| compound | space group | case | theory | remark | result |
|---|---|---|---|---|---|
| surface-bound CH3CCHC(CH3)O on silicon-terminated CoSi2(111) | - | - | optB88-vdW//rev-vdW-DF2 | the same calculation in rev-vdW-DF2 missed its lab check | formation energy taking CH4(g), H2O(g) and H2(g) as reference states 4.24 eV |
| atomic Ni adsorbed on Al/Ni-terminated NiAl(110) precovered with 7.5 Al(CH3) per nm² | - | 0.94 nm² cell | RPBE//rev-vdW-DF2 | the same calculation in rev-vdW-DF2 missed its lab check on clean surfaces | formation energy relative to Ni(s) -0.34 eV; adsorption energy penalty vs. the clean surface (positive = weaker binding) -1.21 eV |
| F_i in a-In-Ga-Zn-O (In:Ga:Zn = 1:1:4) | - | site mean, EF set to the CBM, μ = ½E(F2) | HISS | a learned potential made the glass; not checked against measurements | E^f (q = -1) -3.74 eV |
| W(C2H4)Br_ads on tungsten (110) | - | - | r2SCAN+rVV10//rev-vdW-DF2 | the same calculation in rev-vdW-DF2 missed its lab check | formation energy ΔEf with respect to solid tungsten and gaseous HBr, CH4 and H2 -0.78 eV |
| nitrogen substituting for oxygen in amorphous indium zinc oxide with In:Zn = 2:1 | - | oxygen position formerly bound to four indium atoms at 2.13, 2.17, 2.18 and 2.24 Å, Fermi level at the bottom of the conduction band, relative to half a molecule each of N2 and O2 | HSE06 (relaxed in HSE06) | a learned potential made the glass; not checked against measurements, and a related check on crystals missed; one site in one model; the glass itself moved as HSE06 relaxed it | E^f (q = +1) 4.81 eV; E^f (q = 0) 4.89 eV; E^f (q = -1) 4.44 eV |
| oxygen vacancy (V_O) close to the interface between amorphous Al2O3 and amorphous InGa3Zn2O8 | - | with the Fermi level at the a-InGa3Zn2O8 VBM and O2 molecules as reference state, 2.8 Å into a-InGa3Zn2O8 from interface 2, bonds to 3 gallium and 1 zinc | HISS | one site in one model; not checked against measurements | defect formation energy E_f for q = +1 1.58 eV; defect formation energy E_f for q = 0 4.55 eV |
| Ir | Fm-3m | neutral vacancy | PBEsol on r2SCAN geometries | not checked against measurements | formation energy 1.84 eV |
| interstitial O in amorphous In-Ga-Zn oxide (In:Ga:Zn = 1:4:1) | - | at a site where it rests at charge 0 as a peroxide ion, with O bonded to Ga at 2.03 Å, Ga at 2.10 Å, and O bonded to Zn at 2.03 Å, In at 2.17 Å, In at 2.25 Å, Fermi level at the conduction band minimum, against ½O2 | HSE06 | a learned potential made the glass; not checked against measurements, and a related check on crystals missed; a single hole may be bound too weakly; one site in one model | E^f (q = -1) -0.20 eV |